First-principles data

Crystal & Space group & Method & Result \\
\hline
Cu2MgGeTe4 & I-42m & r²SCAN+rVV10 & electron mass (in the ab plane) 0.29 m_e; electron mass (along c) 0.44 m_e \\
Li2P4Sr3Zn2 & P-3m1, #164 & DFT (r2SCAN) & hole mass (in the ab plane) 0.39 m_e; hole mass (along c) 0.90 m_e \\
Bi2K3O12P3 & C2/c, #15 & DFT (r2SCAN) & mean Bader charge (K) 0.87 e; mean Bader charge (Bi) 2.11 e; mean Bader charge (P) 3.86 e; mean Bader charge (O) -1.54 e \\
InAs3O9 & Cc & DFT (r2SCAN) & electron effective mass 0.48 electron masses \\
Al3Fe4Nb & P4/mmm, #123 & DFT (r2SCAN) & volume 13 Å³ per atom \\
FeNi2 & C2/m, #12 & DFT (r2SCAN) & formation energy -0.1 eV per atom \\
Ba3Pd2Sr2 & C2/m, #12 & DFT (r2SCAN) & elastic constant (C11) 25.3 GPa; elastic constant (C12) 10.6 GPa; elastic constant (C13) 6.0 GPa; elastic constant (C22) 39.5 GPa; elastic constant (C23) 11.4 GPa; elastic constant (C33) 24.9 GPa \\
Er3Ni7B2 & P63/mmc & DFT (r2SCAN) & interband ε2 (3 eV) 12; interband ε2 (5 eV) 6.9 \\